DFT results

* Zn₃CdO₄ (P-43m, no. 215), N substitutional on O (N(O)), substituted fraction x = 1/16: TASK net spin magnetisation per cell 1 Bohr magnetons, maximum spin magnetic moment on a single atom 0.525 Bohr magnetons